Simulation summary

Crystal & Space group & Case & Theory & Result \\
\hline
In$_{2}$P$_{3}$N$_{5}$ & I$\bar{4}$m2 & at p = 2 GPa & r²SCAN & DOS within ~0.2 eV of E$_{F}$ 0.267 states/eV per atom \\
FeIrSrB$_{2}$ & I$\bar{4}$m2 & - & HSE & DOS within ~0.2 eV of E$_{F}$ 0.421 states/eV per atom; spin polarization ratio near the Fermi energy -9.81 %; maximum local spin moment 2.437 Bohr magnetons \\
Pt2Mo-type VNi2 & Immm & +1% uniaxial strain along [001] & GGA-PBEsol & DOS within ~0.2 eV of E$_{F}$ 0.849 states/eV per atom; average v$_{F}$ 3.472 10⁵ m/s; strain energy 0.937 meV atom⁻¹; uniaxial tensile stress (negative in compression) 2.776 GPa \\
Y3Ru2Cu & P4/mmm & - & rMGGAC & DOS within ~0.2 eV of E$_{F}$ 0.568 states/eV per atom \\
CoLaP & I4$_{1}$md & - & GGA-PBEsol & DOS within ~0.2 eV of E$_{F}$ 0.995 states/eV per atom; isotropic shear modulus μ (Hill approximation) 48.63 GPa; Young's modulus E in the Hill approximation 129.0 GPa; stiffness matrix element C11 177.9 GPa; stiffness matrix element C12 95.92 GPa; stiffness matrix element C13 92.46 GPa \\
CuPdHfSi$_{2}$ & I$\bar{4}$m2 & - & BEEF-vdW & DOS within ~0.2 eV of E$_{F}$ 0.278 states/eV per atom \\
Mo$_{3}$Nb$_{2}$N$_{5}$ & P$\bar{6}$m2 & - & LDA (VWN) & DOS within ~0.2 eV of E$_{F}$ 0.390 states/eV per atom \\
Pd$_{2}$WTa & P4mm & - & r²SCAN & DOS within ~0.2 eV of E$_{F}$ 1.043 states/eV per atom; average v$_{F}$ 2.773 10⁵ m/s \\
BaCu2In & R-3m & on the lattice of BaPt2In & r2SCAN+rVV10 & DOS within ~0.2 eV of E$_{F}$ 0.585 states/eV per atom; average v$_{F}$ 5.043 10⁵ m/s \\
L21 AlRh$_{2}$Mn & - & - & GGA-PBEsol & DOS within ~0.2 eV of E$_{F}$ 0.577 states/eV per atom; average v$_{F}$ 2.027 10⁵ m/s; spin polarization ratio near the Fermi energy 87.84 %; maximum local spin moment 3.378 Bohr magnetons \\
Ta2WRh & Fm-3m & - & HSE & DOS within ~0.2 eV of E$_{F}$ 0.758 states/eV per atom; average v$_{F}$ 4.105 10⁵ m/s; isotropic shear modulus μ (Hill approximation) 109.5 GPa; Young's modulus E in the Hill approximation 288.1 GPa; stiffness matrix element C11 416.9 GPa; stiffness matrix element C12 183.7 GPa \\
Cd$_{3}$La$_{2}$Ca & P4/mmm & in the CaLa$_{2}$Zn$_{3}$ lattice & HISS & DOS within ~0.2 eV of E$_{F}$ 0.714 states/eV per atom \\
SnAg$_{5}$ & C2 & - & GGA-PBEsol & DOS within ~0.2 eV of E$_{F}$ 0.273 states/eV per atom; isotropic shear modulus μ (Hill approximation) 27.86 GPa; Young's modulus E in the Hill approximation 76.97 GPa; directionally averaged bare plasma frequency 6.315 eV; directionally averaged resistivity–mean free path product 12.51 10⁻¹⁶ Ω m²; Poisson's ratio from the Hill-averaged bulk and shear moduli 0.381 \\
GaFe$_{2}$Y$_{2}$ & Immm & - & PBEsol+SOC & DOS within ~0.2 eV of E$_{F}$ 1.135 states/eV per atom; maximum local spin moment 1.542 Bohr magnetons; maximum on-site orbital magnetic moment (absolute value) 0.061 Bohr magnetons \\
Nb$_{3}$HfC$_{2}$P$_{2}$ & P3m1 & - & r2SCAN+SOC & DOS within ~0.2 eV of E$_{F}$ 0.243 states/eV per atom \\
ScGe$_{2}$ & Cmcm & (001) biaxial strain, ε$_{∥}$ = +2%, ε$_{⊥}$ = 0 & AM05 & DOS within ~0.2 eV of E$_{F}$ 0.440 states/eV per atom \\